Simulation summary

orthorhombic La11Mg9Co4 (space group Cmmm)
functional: r²SCAN
bulk modulus K: 37 GPa

orthorhombic Zr2SnSi3 (space group Pmmn)
functional: r²SCAN
bulk modulus K: 112 GPa

monoclinic CsHS3 (space group P21)
functional: r2SCAN+rVV10
bulk modulus K: 14 GPa

rhombohedral Y2PS (space group R-3m)
functional: r²SCAN
bulk modulus K: 92 GPa